Computed values

formula & space group & case & method & remark & result \\
\hline
Ta2Nb2VMoN6 & P-6 & +3% uniaxial strain along [0001] & DFT (PBEsol) & doubtful & density of states within about 0.4 eV of the Fermi energy 0.363 states/eV per atom \\
Ru2CoNiSi8 & P2/m & at 3 GPa & r2SCAN+rVV10 & - & density of states within about 0.4 eV of the Fermi energy 0.355 states/eV per atom \\
Sr4Bi3 & I-43d & - & PBE+D4 & doubtful & density of states within about 0.4 eV of the Fermi energy 0.549 states/eV per atom \\
TiV2NbO8 & Pm & +2% biaxial strain in the (010) plane & r2SCAN meta-GGA & - & density of states within about 0.4 eV of the Fermi energy 0.237 states/eV per atom; degree of spin polarisation around EF 98.19 %; highest spin magnetic moment among all atomic sites 1.439 μB \\
Co3NiSi8 & Pmmm & +3% [001] uniaxial strain & DFT (PBEsol) & - & density of states within about 0.4 eV of the Fermi energy 0.280 states/eV per atom \\
ScTi4TaGa8 & C2/m & -3% uniaxial strain along [001], other dimensions held & WC & - & density of states within about 0.4 eV of the Fermi energy 0.659 states/eV per atom \\
InAgO & Pma2 & -0.8% [010] uniaxial strain & rev-vdW-DF2 & - & density of states within about 0.4 eV of the Fermi energy 0.150 states/eV per atom; E_strain 0.097 meV per atom; uniaxial normal stress (compression negative) -0.164 GPa \\
Ta3AlC2 MAX phase & - & +2% [0001] uniaxial strain, lateral dimensions fixed & LAK & - & density of states within about 0.4 eV of the Fermi energy 0.157 states/eV per atom \\